DFT results

We ran WC on the (110) surface of LiPdH (P4/mmm) (21.4 Å film) (remark: doubtful: it includes the strain energy of another functional's geometry) and found that its E_surf is 1.09 J/m². We ran DD-PBE0 on P replacing O (PO) (site 2 of 3) in NaLi₂AsO₄ (Pmn2₁) (1/16 substitution) and found that its calculated ε(lowest unoccupied) − ε(highest occupied) is 3.688 eV, its M_tot per cell is 1 Bohr magnetons and its highest spin moment of any atom is 0.369 Bohr magnetons. When the (100) surface plane of SrRhZn (P4/nmm) (film thickness 11.2 Å) is calculated with DFT-HSE06, the calculated E_g is 0.00 eV. We ran DFT (LDA) on Ba2Sr2Ir2O9 (P-3m1) (remark: doubtful: it includes the strain energy of another functional's geometry) and found that its ΔH_f is -2.27 eV/atom. We ran DFT-HSE06 on CsNaMgO₂ (C2/c) and found that its minimum atomic pair distance r_min is 1.999 Å. When ordered PtS₀.₅Se₀.₇₅Te₀.₇₅ (Pm) is calculated with r2SCAN+D3(BJ), the a is 5.166 Å, the b-axis lattice constant is 3.817 Å, the cell parameter along the c axis is 13.17 Å and the ∠(a, c) of the conventional cell is 90.56 deg. We ran DFT-r2SCAN on the (100) surface plane of CoGaGe (P4/nmm) (film thickness 11.8 Å) and found that its electronic density of states near the Fermi level (within about 0.2 eV) is 0.431 states/eV per atom, its electron spin polarization in an energy window around E_F is 10.83 % and its highest spin moment of any atom is 0.615 Bohr magnetons. When a sheet of HoSI (Pmmn) (1L) is calculated with rVV10+SOC, the highest spin moment of any atom is 3.654 Bohr magnetons and the maximum on-site orbital magnetic moment (absolute value) is 2.277 Bohr magnetons. When Hf4AuGeN2 (P-6m2) is calculated with DFT-PBEsol (remark: without LO-TO splitting), the highest Γ-point phonon frequency is 531 cm⁻¹. We ran DFT-r2SCAN on CaAg₁₁Zn (P1̄) and found that its a is 5.409 Å, its b-axis lattice constant is 7.102 Å and its cell parameter along the c axis is 7.239 Å. When MgGa5 (C2/m) is calculated with DFT-PBEsol, the average volume per atom is 17.8 A^3/atom. When PtAu (R3̄m) is calculated with DFT-HSE06, the electronic density of states near the Fermi level (within about 0.4 eV) is 0.416 states/eV per atom. When a neutral Rh-on-W antisite in WRh7 (Fm-3m) (32-atom cell, Rh-rich) is calculated with DFT-r2SCAN, the formation energy is -0.06 eV. When Al substituting for Sc (site 2 of 3) in Sc5SeS5 (P-1) (1 in 15) is calculated with DFT-r2SCAN, the substitution energy E_sub is 3.52 eV. When ordered BiSeCl₀.₅I₀.₅ (P3m1) is calculated with PBEsol+D3(BJ), the calculated maximum gap around the Fermi energy is 1.018 eV and the calculated ε(lowest unoccupied) − ε(highest occupied) is 1.018 eV. We ran DFT-HSE06 on the (101̄0) surface plane of D019 WIr₃ (P6₃/mmc) (film thickness 14.3 Å) (remark: doubtful: it includes the strain energy of another functional's geometry) and found that its E_surf is 3.38 J/m². We ran DFT-HSE06 on Cs₂ThBr₅I (I4mm) and found that its calculated maximum gap around the Fermi energy is 4.860 eV and its calculated ε(lowest unoccupied) − ε(highest occupied) is 4.860 eV. We ran v2-sregTM on the (100) surface plane of LaRuAsO (P4/nmm) (film thickness 8.2 Å) and found that its electronic density of states near the Fermi level (within about 0.2 eV) is 0.404 states/eV per atom. We ran DFT (LDA) on a sheet of Ca2PbI6 (P-31m) (3 layers) (remark: doubtful) and found that its conduction-band effective mass is 0.79 m0. When Sc replacing Hf (ScHf) in Hf₂Mn₃Ga (R3̄m) (1/8 substitution) is calculated with SOGGA, the electronic density of states near the Fermi level (within about 0.4 eV) is 1.064 states/eV per atom. When Si replacing Ga (SiGa) (4-fold site) in SrFeGa₄ (Pmma) (1/16 substitution) is calculated with DFT-r2SCAN (remark: doubtful: a label or description may not fit the structure that was computed), the substitution energy E_sub is 0.04 eV. When Pd replacing Li (PdLi) in alpha-Li₂O (1/32 substitution) is calculated with DFT-r2SCAN (remark: doubtful: the run may have ended in a false, metastable or unconverged electronic or spin state), the calculated maximum gap around the Fermi energy is 3.223 eV and the calculated ε(lowest unoccupied) − ε(highest occupied) is 0.000 eV. Experiment gives undoped Li2O (Fm-3m) a band gap of 8.0 eV (single crystal). When RbNaZnS₂ (C2/c) is calculated with PET-MAD-S 1.6+D3(BJ) (machine-learned potential), the average volume per atom is 24.8 A^3/atom. We ran r2SCAN+SOC on the (110) surface plane of TiNb (I4/mmm) (film thickness 14.7 Å) and found that its vacuum work function is 3.43 eV.